First-principles data

monoclinic HfO2 [P21/c], C on O's site, on the O site with 3 Hf neighbours at a mean 2.08 Å, net spin 0 μB at charge +2 and 1 μB at charge +1, in a metastable form at charge +2 / HSE06 + one-dimensional multiphonon theory (remark: one charge is never the lowest (negative U); the spin is unsure; a lower electronic state was found; the host also self-traps holes; such values missed their lab check badly, and real capture can be far faster) / direct multiphonon capture cross-section at 300 K (hole capture at charge +1) 8.2e-23 cm² / direct multiphonon capture cross-section at 150 K (hole capture at charge +1) 1.1e-24 cm² / direct multiphonon capture cross-section at 450 K (hole capture at charge +1) 1.7e-21 cm² / direct multiphonon capture coefficient at 300 K (hole capture at charge +1) 5.4e-16 cm³/s / activation energy of the capture cross-section near 300 K (hole capture at charge +1) 0.19 eV